Within HSE06 + spin-orbit coupling, negative charge carriers (e⁻) in monoclinic HgAg2GeTeSe3 [Cm] is found to have a Seebeck coefficient α for a doping density of 1e+18/cm³ at 900 K of -175 μV K⁻¹, a Seebeck coefficient α for a doping density of 1e+19/cm³ at 900 K of -164 μV K⁻¹ and a Seebeck coefficient α for a doping density of 1e+20/cm³ at 900 K of -96 μV K⁻¹.
Negative charge carriers (e⁻) in tiemannite (mercury selenide) was studied in HSE06 + spin-orbit coupling, where its Seebeck coefficient α for a doping density of 1e+18/cm³ at 900 K equals -57 μV K⁻¹ and its Seebeck coefficient α for a doping density of 1e+19/cm³ at 900 K equals -80 μV K⁻¹.
Negative charge carriers (e⁻) in tetragonal Na2AlO4H4Cl [P4/nmm] was studied in r2SCAN + spin-orbit coupling, where its Seebeck coefficient α for a doping density of 1e+18/cm³ at 900 K equals -538 μV K⁻¹, its Seebeck coefficient α for a doping density of 1e+19/cm³ at 900 K equals -341 μV K⁻¹ and its Seebeck coefficient α for a doping density of 1e+20/cm³ at 900 K equals -158 μV K⁻¹.
Within r2SCAN + spin-orbit coupling, holes in MoAlB MAB phase [Cmcm] (remark: The undoped crystal's own electrons and holes change the coefficient by 10 μV/K or more up to 10²¹ per cm³ at 300 K, up to 10²¹ at 600 K and up to 10²¹ at 900 K, and the second set's often at heavier doping and lower temperature too. Those values, of which some even have their sign reversed, hang on the overlap, and on giving electrons and holes the same relaxation time. r2SCAN can close a real gap. HSE06 gives these bands no gap) is found to have a Seebeck coefficient α for a doping density of 1e+18/cm³ at 900 K of -15 μV K⁻¹, a Seebeck coefficient α for a doping density of 1e+19/cm³ at 900 K of -15 μV K⁻¹, a Seebeck coefficient α for a doping density of 1e+20/cm³ at 900 K of -14 μV K⁻¹ and a Seebeck coefficient α for a doping density of 1e+21/cm³ at 900 K of -4 μV K⁻¹.
Within HSE06 + spin-orbit coupling, p-type transport in triclinic TiAg2BaSe3S [P1] is found to have a Seebeck coefficient α for a doping density of 1e+18/cm³ at 900 K of 535 μV K⁻¹, a Seebeck coefficient α for a doping density of 1e+19/cm³ at 900 K of 339 μV K⁻¹ and a Seebeck coefficient α for a doping density of 1e+20/cm³ at 900 K of 159 μV K⁻¹.
Negative charge carriers (e⁻) in orthorhombic AlGaN2 [Pmc2_1] was studied in HSE06 + spin-orbit coupling, where its Seebeck coefficient α for a doping density of 1e+18/cm³ at 900 K equals -466 μV K⁻¹, its Seebeck coefficient α for a doping density of 1e+19/cm³ at 900 K equals -272 μV K⁻¹ and its Seebeck coefficient α for a doping density of 1e+20/cm³ at 900 K equals -106 μV K⁻¹.
Negative charge carriers (e⁻) in monoclinic Na3TaF8 (sodium octafluorotantalate) [C2/c] was studied in r2SCAN + spin-orbit coupling (remark: The electrons are so heavy that they may hop rather than move in bands, which the calculation assumes), where its Seebeck coefficient α for a doping density of 1e+18/cm³ at 900 K equals -809 μV K⁻¹, its Seebeck coefficient α for a doping density of 1e+19/cm³ at 900 K equals -611 μV K⁻¹, its Seebeck coefficient α for a doping density of 1e+20/cm³ at 900 K equals -412 μV K⁻¹ and its Seebeck coefficient α for a doping density of 1e+21/cm³ at 900 K equals -208 μV K⁻¹.
Within r2SCAN + spin-orbit coupling, negative charge carriers (e⁻) in tetragonal SnCd2SiAs4 [I-42m] (remark: The undoped crystal's own electrons and holes change the coefficient by 10 μV/K or more up to 10¹⁹ per cm³ at 300 K, up to 10¹⁹ at 600 K and up to 10²⁰ at 900 K, and the second set's often at heavier doping and lower temperature too. Those values hang on the gap, and on giving electrons and holes the same relaxation time. r2SCAN usually makes a gap too narrow) is found to have a Seebeck coefficient α for a doping density of 1e+18/cm³ at 900 K of -41 μV K⁻¹, a Seebeck coefficient α for a doping density of 1e+19/cm³ at 900 K of -53 μV K⁻¹ and a Seebeck coefficient α for a doping density of 1e+20/cm³ at 900 K of -111 μV K⁻¹.
Within HSE06 + spin-orbit coupling, p-type transport in monoclinic CaMoO4 (calcium molybdate) [C2/m] (remark: The holes are so heavy that they may hop rather than move in bands, which the calculation assumes) is found to have a Seebeck coefficient α for a doping density of 1e+18/cm³ at 900 K of 872 μV K⁻¹, a Seebeck coefficient α for a doping density of 1e+19/cm³ at 900 K of 674 μV K⁻¹, a Seebeck coefficient α for a doping density of 1e+20/cm³ at 900 K of 476 μV K⁻¹ and a Seebeck coefficient α for a doping density of 1e+21/cm³ at 900 K of 279 μV K⁻¹.
Negative charge carriers (e⁻) in monoclinic MgAgYTe3 [P2_1/m] was studied in HSE06 + spin-orbit coupling, where its Seebeck coefficient α for a doping density of 1e+18/cm³ at 900 K equals -503 μV K⁻¹, its Seebeck coefficient α for a doping density of 1e+19/cm³ at 900 K equals -337 μV K⁻¹ and its Seebeck coefficient α for a doping density of 1e+20/cm³ at 900 K equals -151 μV K⁻¹.
Within r2SCAN + spin-orbit coupling, negative charge carriers (e⁻) in sphalerite-type cadmium selenide is found to have a Seebeck coefficient α for a doping density of 1e+18/cm³ at 900 K of -350 μV K⁻¹ and a Seebeck coefficient α for a doping density of 1e+19/cm³ at 900 K of -171 μV K⁻¹.
Within r2SCAN + spin-orbit coupling, negative charge carriers (e⁻) in tetragonal InBa2O3F [P4/nmm] is found to have a Seebeck coefficient α for a doping density of 1e+18/cm³ at 900 K of -535 μV K⁻¹, a Seebeck coefficient α for a doping density of 1e+19/cm³ at 900 K of -339 μV K⁻¹ and a Seebeck coefficient α for a doping density of 1e+20/cm³ at 900 K of -163 μV K⁻¹.
Within r2SCAN + spin-orbit coupling, p-type transport in monoclinic GaBaSbO5 [C2/c] is found to have a Seebeck coefficient α for a doping density of 1e+18/cm³ at 900 K of 816 μV K⁻¹, a Seebeck coefficient α for a doping density of 1e+19/cm³ at 900 K of 618 μV K⁻¹, a Seebeck coefficient α for a doping density of 1e+20/cm³ at 900 K of 420 μV K⁻¹ and a Seebeck coefficient α for a doping density of 1e+21/cm³ at 900 K of 223 μV K⁻¹.
Negative charge carriers (e⁻) in tetragonal CdGeN2 (cadmium germanium nitride) [I-42d] was studied in HSE06 + spin-orbit coupling, where its Seebeck coefficient α for a doping density of 1e+18/cm³ at 900 K equals -417 μV K⁻¹, its Seebeck coefficient α for a doping density of 1e+19/cm³ at 900 K equals -227 μV K⁻¹ and its Seebeck coefficient α for a doping density of 1e+20/cm³ at 900 K equals -81 μV K⁻¹.
Within r2SCAN + spin-orbit coupling, negative charge carriers (e⁻) in rhombohedral GeP3 (germanium triphosphide) [R-3m] (remark: The undoped crystal's own electrons and holes change the coefficient by 10 μV/K or more up to 10²¹ per cm³ at 300 K, up to 10²¹ at 600 K and up to 10²¹ at 900 K, and the second set's often at heavier doping and lower temperature too. Those values, of which some even have their sign reversed, hang on the overlap, and on giving electrons and holes the same relaxation time. r2SCAN can close a real gap. HSE06 gives these bands no gap) is found to have a Seebeck coefficient α for a doping density of 1e+18/cm³ at 900 K of 9 μV K⁻¹, a Seebeck coefficient α for a doping density of 1e+19/cm³ at 900 K of 9 μV K⁻¹, a Seebeck coefficient α for a doping density of 1e+20/cm³ at 900 K of 9 μV K⁻¹ and a Seebeck coefficient α for a doping density of 1e+21/cm³ at 900 K of 11 μV K⁻¹.
Negative charge carriers (e⁻) in orthorhombic KBePO4 (potassium beryllium phosphate) [Pna2_1] was studied in HSE06 + spin-orbit coupling, where its Seebeck coefficient α for a doping density of 1e+18/cm³ at 900 K equals -559 μV K⁻¹, its Seebeck coefficient α for a doping density of 1e+19/cm³ at 900 K equals -362 μV K⁻¹ and its Seebeck coefficient α for a doping density of 1e+20/cm³ at 900 K equals -176 μV K⁻¹.
Within HSE06 hybrid DFT, p-type transport in tetragonal ZnNdSbO [P4/nmm] is found to have a Seebeck coefficient α for a doping density of 1e+18/cm³ at 900 K of 412 μV K⁻¹, a Seebeck coefficient α for a doping density of 1e+19/cm³ at 900 K of 501 μV K⁻¹, a Seebeck coefficient α for a doping density of 1e+20/cm³ at 900 K of 309 μV K⁻¹ and a Seebeck coefficient α for a doping density of 1e+21/cm³ at 900 K of 115 μV K⁻¹.
Within r2SCAN + spin-orbit coupling, p-type transport in monoclinic BeP2 (beryllium diphosphide) [P2_1/c] is found to have a Seebeck coefficient α for a doping density of 1e+18/cm³ at 900 K of 636 μV K⁻¹, a Seebeck coefficient α for a doping density of 1e+19/cm³ at 900 K of 446 μV K⁻¹, a Seebeck coefficient α for a doping density of 1e+20/cm³ at 900 K of 252 μV K⁻¹ and a Seebeck coefficient α for a doping density of 1e+21/cm³ at 900 K of 91 μV K⁻¹.
P-type transport in tetragonal BeHgS2 [I-42d] was studied in r2SCAN + spin-orbit coupling, where its Seebeck coefficient α for a doping density of 1e+18/cm³ at 900 K equals 757 μV K⁻¹, its Seebeck coefficient α for a doping density of 1e+19/cm³ at 900 K equals 559 μV K⁻¹, its Seebeck coefficient α for a doping density of 1e+20/cm³ at 900 K equals 364 μV K⁻¹ and its Seebeck coefficient α for a doping density of 1e+21/cm³ at 900 K equals 183 μV K⁻¹.
Within r2SCAN + spin-orbit coupling, negative charge carriers (e⁻) in orthorhombic CdMgTe2 [Pmc2_1] is found to have a Seebeck coefficient α for a doping density of 1e+18/cm³ at 900 K of -416 μV K⁻¹, a Seebeck coefficient α for a doping density of 1e+19/cm³ at 900 K of -228 μV K⁻¹ and a Seebeck coefficient α for a doping density of 1e+20/cm³ at 900 K of -109 μV K⁻¹.
P-type transport in triclinic MgNa3HP2O8 [P-1] was studied in r2SCAN + spin-orbit coupling, where its Seebeck coefficient α for a doping density of 1e+18/cm³ at 900 K equals 819 μV K⁻¹, its Seebeck coefficient α for a doping density of 1e+19/cm³ at 900 K equals 621 μV K⁻¹, its Seebeck coefficient α for a doping density of 1e+20/cm³ at 900 K equals 423 μV K⁻¹ and its Seebeck coefficient α for a doping density of 1e+21/cm³ at 900 K equals 226 μV K⁻¹.
Within HSE06 + spin-orbit coupling, electrons in AgCuGa2O4 [P-6m2] is found to have a Seebeck coefficient α for a doping density of 1e+18/cm³ at 900 K of -542 μV K⁻¹, a Seebeck coefficient α for a doping density of 1e+19/cm³ at 900 K of -345 μV K⁻¹ and a Seebeck coefficient α for a doping density of 1e+20/cm³ at 900 K of -161 μV K⁻¹.
Within HSE06 + spin-orbit coupling, holes in YbClF [P4/nmm] (remark: The holes are so heavy that they may hop rather than move in bands, which the calculation assumes) is found to have a Seebeck coefficient α for a doping density of 1e+18/cm³ at 900 K of 1030 μV K⁻¹, a Seebeck coefficient α for a doping density of 1e+19/cm³ at 900 K of 831 μV K⁻¹, a Seebeck coefficient α for a doping density of 1e+20/cm³ at 900 K of 633 μV K⁻¹ and a Seebeck coefficient α for a doping density of 1e+21/cm³ at 900 K of 434 μV K⁻¹.
Within HSE06 + spin-orbit coupling, holes in MgZnTe2 [Pmn21] is found to have a Seebeck coefficient α for a doping density of 1e+18/cm³ at 900 K of 645 μV K⁻¹, a Seebeck coefficient α for a doping density of 1e+19/cm³ at 900 K of 447 μV K⁻¹, a Seebeck coefficient α for a doping density of 1e+20/cm³ at 900 K of 254 μV K⁻¹ and a Seebeck coefficient α for a doping density of 1e+21/cm³ at 900 K of 92 μV K⁻¹.